Computed values

Calculations on RbLi11TaSb3S16 (space group P2_1) with r²SCAN+rVV10 yield a magnetization M of 0.00 μB per atom.
Calculations on Cd2In2Te5 (space group C2) with r²SCAN+rVV10 yield a magnetization M of 0.00 μB per atom.
With r2SCAN, we obtain for ScZrC (space group Pmmn) a decomposition energy ΔEd (compound minus competing phases) of 34 meV per atom and a DOS at EF of 0.65 per eV per atom.
Calculations on Ni2CuZn2Si (space group P4/mmm) with r2SCAN yield a V/N of 11.6 A^3/atom.
With r2SCAN, we obtain for Cu in dilute solid solution in full-Heusler Co2FeGa a ΔH_sol(Cu) of -0.05 eV, a solution energy of Cu at the solubility limit of 0.08 eV, a V(cell with one Cu solute) − V(pristine cell) of 4.1 Å^3 and a heat of solution at saturation minus that from the element of 0.13 eV.
With HSE06, we obtain for K2H(NH2) (space group Pnna) a calculated direct band gap of 3.94 eV, a density of 1.55 g/cm³ and a decomposition energy ΔEd (compound minus competing phases) of 32 meV per atom.
Calculations on Li3Ta8Os3Ir5Sn5Ge3 (space group Pmm2) with r2SCAN yield a ΔEf of -0.51 eV per atom.
With r²SCAN+rVV10, we obtain for HgZn3Te4 (space group I-42m) a V/N of 29.6 A^3/atom.